Calculated properties

gaseous NiCl2(py)⁺, doublet, cation of: dichloro(pyridine)nickel / ωB97X-D3(BJ) (remark: a ground state's spin is unsure) / highest Hirshfeld spin population among the chlorine atoms: -0.35 / Hirshfeld spin population on the pyridine ligand: 0.04